When Hf2TaMn3 (space group R-3m) is calculated with r2SCAN, the mass density is 12.07 g/cc, the nearest-neighbor distance averaged over all atoms is 2.666 Å, the unit-cell edge length a is 5.257 Å, the cell length c is 12.12 Å and the average nearest-neighbor distance at the 6-coordinate Ta site is 2.526 Å.